Simulation summary

A neutral C interstitial in NiSi2 (I4/mcm) (under +0.8% of biaxial strain in the (001) plane, 24-atom cell) was studied in r2SCAN meta-GGA, where its near-Fermi-level density of states (DOS, window half-width ≈ 0.4 eV) equals 0.270 states/eV per atom.

Zn substituting for Ni in Ni (Fm-3m) (12.5% Zn) was studied in DFT (PBEsol), where its near-Fermi-level density of states (DOS, window half-width ≈ 0.4 eV) equals 1.253 states/eV per atom, its spin polarization near the Fermi level equals -42.41 %, its net μ$_{spin}$ per cell equals 3.041 Bohr magnetons and its maximum local spin moment equals 0.474 Bohr magnetons.

NbS$_{2}$Te$_{2}$W (P$\bar{6}$m2, no. 187) was studied in rSCAN, where its near-Fermi-level density of states (DOS, window half-width ≈ 0.4 eV) equals 0.512 states/eV per atom.

Within AM05, a sulfur atom occupying an arsenic lattice site (next to 6 Ir and 3 Sc) in AsIrSc (P$\bar{6}$2m, no. 189) (16.7% S doping) is found to have a near-Fermi-level density of states (DOS, window half-width ≈ 0.4 eV) of 0.437 states/eV per atom.

Within r2SCAN meta-GGA, Zr substituting for Ta in TaSi2 (Fddd) (12.5% Zr) is found to have a near-Fermi-level density of states (DOS, window half-width ≈ 0.4 eV) of 0.262 states/eV per atom.

Within DFT (PBEsol), Zr substituting for Ti in TiMo2 (Fmmm) (8.33% Zr) is found to have a near-Fermi-level density of states (DOS, window half-width ≈ 0.4 eV) of 0.963 states/eV per atom.

Within DFT-LDA, a neutral C vacancy in rock-salt TiC (Fm-3m) (32-atom cell) is found to have a near-Fermi-level density of states (DOS, window half-width ≈ 0.4 eV) of 0.235 states/eV per atom.

Within r2SCAN meta-GGA, a neutral N-on-C antisite defect (N_C) in Nb₃MoCN₂ (I4mm) (simulation box of 35 atoms) is found to have a near-Fermi-level density of states (DOS, window half-width ≈ 0.4 eV) of 0.432 states/eV per atom.

A bismuth atom occupying a tantalum lattice site in C$_{3}$Nb$_{2}$Ta (Immm, no. 71) (+2% (001) biaxial strain ({110} of the parent cubic lattice), 1 out of 5 replaced) was studied in r2SCAN meta-GGA, where its near-Fermi-level density of states (DOS, window half-width ≈ 0.4 eV) equals 0.293 states/eV per atom.

Within r2SCAN meta-GGA, W substituting for Mo in MoNbTe4 (P-6m2) (1 in 4) is found to have a near-Fermi-level density of states (DOS, window half-width ≈ 0.4 eV) of 0.415 states/eV per atom.

A neutral Ta vacancy (site 2 of 2) in Ta2WMoP4 (Amm2) (24-atom cell) was studied in r2SCAN meta-GGA, where its near-Fermi-level density of states (DOS, window half-width ≈ 0.4 eV) equals 0.346 states/eV per atom.

Within DFT (PBEsol), a neutral tin vacancy (site 1 of 3) in CGeSiSn (P3m1, no. 156) (36-atom host supercell) is found to have a near-Fermi-level density of states (DOS, window half-width ≈ 0.4 eV) of 0.247 states/eV per atom.

Within DFT (PBEsol), a neutral boron vacancy (9-fold site) in B$_{4}$Ta$_{3}$ (Immm, no. 71) (35-atom host supercell) is found to have a near-Fermi-level density of states (DOS, window half-width ≈ 0.4 eV) of 0.247 states/eV per atom.

A zinc atom occupying a chromium lattice site in Co$_{3}$CrNb$_{2}$ (P6$_{3}$/mmc, no. 194) (25% Zn doping) was studied in r2SCAN meta-GGA, where its near-Fermi-level density of states (DOS, window half-width ≈ 0.4 eV) equals 1.126 states/eV per atom.

Within optB88-vdW, an aluminum atom occupying a silicon lattice site in LaPd$_{2}$Si$_{2}$ (I4/mmm, no. 139) (25% Al-doped, under +1.5% (001) epitaxial strain) is found to have a near-Fermi-level density of states (DOS, window half-width ≈ 0.4 eV) of 0.585 states/eV per atom.

Within vdW-DF2, cubic H$_{2}$Ti is found to have a near-Fermi-level density of states (DOS, window half-width ≈ 0.4 eV) of 0.495 states/eV per atom.

FeMn (Pm$\bar{3}$m, no. 221) was studied in r2SCAN meta-GGA, where its near-Fermi-level density of states (DOS, window half-width ≈ 0.4 eV) equals 1.096 states/eV per atom, its spin polarization near the Fermi level equals -75.10 % and its maximum local spin moment equals 3.444 Bohr magnetons.

A phosphorus atom occupying a carbon lattice site in CIn$_{4}$N$_{3}$ (Pm$\bar{3}$m, no. 221) (1 out of 4) was studied in DFT (PBEsol), where its near-Fermi-level density of states (DOS, window half-width ≈ 0.4 eV) equals 0.302 states/eV per atom.

A tin atom occupying a mercury lattice site in CsHg$_{2}$ (Fd$\bar{3}$m, no. 227) (25% Sn doping) was studied in revPBE (remark: doubtful), where its near-Fermi-level density of states (DOS, window half-width ≈ 0.4 eV) equals 0.508 states/eV per atom.

A tin atom occupying an arsenic lattice site in rock-salt AsLa (Fm$\bar{3}$m, no. 225) (25% Sn doping) was studied in RPBE (remark: doubtful), where its near-Fermi-level density of states (DOS, window half-width ≈ 0.4 eV) equals 0.423 states/eV per atom.

AuGeLa (P6$_{3}$mc, no. 186) was studied in LDA (VWN), where its near-Fermi-level density of states (DOS, window half-width ≈ 0.4 eV) equals 0.364 states/eV per atom.

Within DFT (PBE), a neutral B vacancy (site 2 of 3) in LaB12Pb (P4/mmm) (28-atom cell) is found to have a near-Fermi-level density of states (DOS, window half-width ≈ 0.4 eV) of 0.144 states/eV per atom.

Co$_{3}$RuSi$_{4}$ (R3, no. 146) was studied in DFT (PBE), where its near-Fermi-level density of states (DOS, window half-width ≈ 0.4 eV) equals 0.515 states/eV per atom, its spin polarization near the Fermi level equals -27.33 % and its maximum local spin moment equals 0.298 Bohr magnetons.

O$_{4}$RuTi (P$\bar{4}$2$_{1}$m, no. 113) was studied in rSCAN, where its near-Fermi-level density of states (DOS, window half-width ≈ 0.4 eV) equals 0.492 states/eV per atom.

Within DFT (PBE), Pb substituting for Al (site 3 of 3) in GaAl3As4 (P2/m) (1 in 12) is found to have a near-Fermi-level density of states (DOS, window half-width ≈ 0.4 eV) of 0.361 states/eV per atom.

Within r2SCAN meta-GGA, B2 MgAg (Pm-3m) is found to have a near-Fermi-level density of states (DOS, window half-width ≈ 0.4 eV) of 0.264 states/eV per atom.

Within WC, a zinc atom occupying an aluminum lattice site in AlBNSb (R3m, no. 160) (25% Zn doping) (remark: doubtful) is found to have a near-Fermi-level density of states (DOS, window half-width ≈ 0.4 eV) of 0.109 states/eV per atom.

Within DFT (PBEsol), a neutral niobium vacancy in GaNb$_{4}$Se$_{8}$ (F$\bar{4}$3m, no. 216) (26-atom host supercell) is found to have a near-Fermi-level density of states (DOS, window half-width ≈ 0.4 eV) of 0.517 states/eV per atom.

Within DFT-LDA, Hf$_{3}$N$_{4}$Ti (Pmm2, no. 25) is found to have a near-Fermi-level density of states (DOS, window half-width ≈ 0.4 eV) of 0.285 states/eV per atom.

A neutral platinum vacancy (site 2 of 3) in CoPt$_{3}$Si$_{4}$ (Pm, no. 6) (32-atom host supercell) was studied in r²SCAN+rVV10, where its near-Fermi-level density of states (DOS, window half-width ≈ 0.4 eV) equals 0.227 states/eV per atom.

Within DFT (PBEsol), Mo$_{2}$TaTi (Fm$\bar{3}$m, no. 225) is found to have a near-Fermi-level density of states (DOS, window half-width ≈ 0.4 eV) of 1.078 states/eV per atom.

Within PBE+D3(BJ), neutral antisite sulfur on the selenium sublattice (site 1 of 4) in NbS$_{4}$Se$_{4}$W$_{3}$ (Pm, no. 6) (24-atom host supercell) (remark: doubtful) is found to have a near-Fermi-level density of states (DOS, window half-width ≈ 0.4 eV) of 0.252 states/eV per atom.